DFT results

The recoil ejection of F from the surface of initially bare Al(100), then modified (added F: 6.3 per nm²) (kick along the outward normal to the F atom, which has 1 F-Al bond to the surface and is outermost, 1.27 nm² cell at 0 K, one trajectory after a recoil of 8.199 eV) was studied in r2SCAN molecular dynamics, where its local magnetic moment in the atomic spheres of the F at 6.16 fs equals 0.00 μB, its local magnetic moment in the atomic spheres of the F at 13.51 fs equals 0.00 μB, its local magnetic moment in the atomic spheres of the F at 21.03 fs equals 0.00 μB, its local magnetic moment in the atomic spheres of the F at 32.28 fs equals 0.40 μB, its local magnetic moment in the atomic spheres of the F at 45.99 fs equals 0.47 μB and its local magnetic moment in the atomic spheres of the F at 58.79 fs equals 0.50 μB. The recoil ejection of F from the surface of initially bare W(110), then modified (added F: 21.2 per nm²) (kick along the outward normal to the F atom, which has 1 F-W bond to the surface and is outermost, 0.85 nm² cell at 0 K, one trajectory after a recoil of 6.779 eV) was studied in r2SCAN molecular dynamics, where its local magnetic moment in the atomic spheres of the F at 6.86 fs equals 0.00 μB, its local magnetic moment in the atomic spheres of the F at 15.55 fs equals 0.11 μB, its local magnetic moment in the atomic spheres of the F at 27.18 fs equals 0.38 μB, its local magnetic moment in the atomic spheres of the F at 39.39 fs equals 0.49 μB and its local magnetic moment in the atomic spheres of the F at 56.79 fs equals 0.56 μB.